Calculated properties

PBE0-D3(BJ) on r2SCAN+rVV10 geometries predicts that the reaction Si-H + HCl → Si-Cl + H2 of one molecule with one Si-H bond in amorphous hydrogenated silicon carbonitride (a-SiCN:H) containing 39 at.% hydrogen (Si36N22C28H54 model) (r(Si–H) = 1.49 Å, one bond selected for low ETS, attacked Si CN = 1 (H) + 1 (N) + 2 (C), leaving H CN = 1 (Si)) (remark: not checked against measurements; the glass is a bond-switching model) has an energy of the molecule beside the bond before it reacts (relative to the free gas and the empty glass) of -0.39 eV.
r2SCAN+rVV10 gives the reaction Al-O + H2O → Al-OH + H-O of one molecule with one Al-O bond in Al3O3N in the amorphous state (one representative scissile bond of 1.79 Å making angles of 89° and 131° at O, first shells: 2 O and 2 N around the attacked Al, 3 Al around the leaving O) (remark: not checked against measurements; a learned potential made the glass; other bonds change too; the search is unsure in glasses with a metal) an energy of the molecule beside the bond before it reacts (relative to the free gas and the empty glass) of 1.10 eV.
rev-vdW-DF2 on r2SCAN+rVV10 geometries gives the reaction Zr-O + H2 → Zr-H + H-O of one molecule with one Zr-O bond in amorphous ZrO2 (at one 2.02 Å bond picked as typical, with the attacked Zr bonded to 7 O, and the leaving O to 3 Zr at angles of 107° and 145° to the bond) (remark: not checked against measurements; a learned potential made the glass; the search is unsure in glasses with a metal) an energy of the molecule beside the bond before it reacts (relative to the free gas and the empty glass) of 0.87 eV.
r2SCAN on r2SCAN+rVV10 geometries gives the reaction Si-CH3 + HF → Si-F + CH4 of one molecule with one Si-CH3 bond in organosilica glass (SiCOH) with Si:CH3 = 3:2 (model composition Si27C18O45H54) (scission of a representative 1.84 Å bond, with 3 O and 1 C around the attacked silicon and 3 H and 1 Si around the leaving carbon, whose other bonds lie 110°, 111° and 111° from it) (remark: not checked against measurements; the glass is a bond-switching model) an energy of the molecule beside the bond before it reacts (relative to the free gas and the empty glass) of -0.35 eV.
r2SCAN on r2SCAN+rVV10 geometries gives the reaction Si-O + H2O → Si-OH + H-O of one molecule with one Si-O bond in bond-switch-generated a-SiO2 of normal density (breaking one 1.62 Å bond, chosen for its low saddle-point energy, between an attacked Si with 4 O ligands and a leaving O linking 2 Si at an angle of 122°) (remark: not checked against measurements; the glass is a bond-switching model) an energy of the molecule beside the bond before it reacts (relative to the free gas and the empty glass) of -0.41 eV.
rev-vdW-DF2 on r2SCAN+rVV10 geometries predicts that the reaction Si-Si + NH3 → Si-NH2 + H-Si of one molecule with one Si-Si bond in hydrogenated amorphous silicon, with 10% H (modelled as H12Si108) (at one 2.45 Å bond picked for a low product, with the attacked Si bonded to 1 H and 3 Si, and the leaving Si to 4 Si at angles of 109°, 119° and 122° to the bond) (remark: not checked against measurements; a learned potential made the glass; other bonds change too; some cells of the glass have a lower form; the energy may include a settling of the glass) has an energy of the molecule beside the bond before it reacts (relative to the free gas and the empty glass) of -1.57 eV.
PBE0-D3(BJ) on r2SCAN+rVV10 geometries predicts that the reaction Si-N + H2O → Si-OH + H-N of one molecule with one Si-N bond in amorphous hydrogenated silicon nitride (SiN:H) with 20 atomic percent hydrogen (simulation cell Si44N62H26) (at one 1.79 Å bond picked for a low transition state and for a low product, with the attacked Si bonded to 1 H and 3 N, and the leaving N to 1 H and 2 Si at angles of 109° and 136° to the bond) (remark: not checked against measurements; the glass is a bond-switching model; includes a lasting rearrangement of the glass) has an energy of the molecule beside the bond before it reacts (relative to the free gas and the empty glass) of -0.69 eV.
r2SCAN+rVV10 predicts that the reaction Ta-O + H2O → Ta-OH + H-O of one molecule with one Ta-O bond in amorphous Ta2O5 (at one 1.85 Å bond picked for a low transition state, with the attacked Ta bonded to 5 O, and the leaving O to 2 Ta at an angle of 134° to the bond) (remark: not checked against measurements; a learned potential made the glass; other bonds change too; the search is unsure in glasses with a metal) has an energy of the molecule beside the bond before it reacts (relative to the free gas and the empty glass) of -1.07 eV.